Computed values

collision-limit rate theory on ωB97M-V//ωB97X-D3(BJ) run on gas-phase ligand-exchange reaction CuI + AlH3 → CuH + AlH2I (remark: not checked against measurements; no saddle was found, and the real rate may be far lower; the pair may be trapped as a complex) finished: upper bound on log10 k_HPL at 100 °C (k in cm³/molecule/s) = -11.0, upper bound on log10 k_HPL at 200 °C (k in cm³/molecule/s) = -10.6, upper bound on log10 k_HPL at 300 °C (k in cm³/molecule/s) = -10.3, upper bound on log10 k_HPL at 400 °C (k in cm³/molecule/s) = -10.1
collision theory for hard spheres 5 Å across run on vapor-phase SiCl2 insertion into a bond of Al(CH3)2Cl producing Al(SiCl2CH3)(CH3)Cl (remark: not checked against measurements; no saddle was found, and the real rate may be far lower; may be far slower at low pressure) finished: upper bound on log10 k_HPL at 100 °C (k in cm³/molecule/s) = -9.5, upper bound on log10 k_HPL at 200 °C (k in cm³/molecule/s) = -9.4, upper bound on log10 k_HPL at 300 °C (k in cm³/molecule/s) = -9.4, upper bound on log10 k_HPL at 400 °C (k in cm³/molecule/s) = -9.4